Calculated properties

Calculations on Mg2IrTcO6 [P21/c] with r²SCAN yield an energy above the convex hull of competing phases of 87 meV atom⁻¹ and a D(E$_{F}$) of 0.20 per eV per atom.

With r²SCAN, we obtain for VO2F [P21/c] an energy above the convex hull of competing phases of 5 meV atom⁻¹.

With r²SCAN+rVV10, we obtain for LiZnTiWO6 [R3] an energy above the convex hull of competing phases of 73 meV atom⁻¹ and a D(E$_{F}$) of 0.29 per eV per atom.

Calculations on CaSi$_{2}$Se$_{2}$ [P-3m1, trigonal] with r²SCAN+rVV10 yield an energy above the convex hull of competing phases of 123 meV atom⁻¹.